Task: estimate the PBEsol result for a (100)-cut slab of AuGe2LaPd (roughly 9 angstroms thick, using the ordered phase's crystallographic axes, outermost gold atoms replaced by cadmium).
Answer: workfunction 4.2 eV